| compound | symmetry | functional | Ba-projected ⟨ωph⟩ [cm⁻¹] | Se-projected ⟨ωph⟩ [cm⁻¹] | I-projected ⟨ωph⟩ [cm⁻¹] |
|---|---|---|---|---|---|
| Ba3Se4I2 | C2/c | r2SCAN+rVV10 | 83 | 127 | 62 |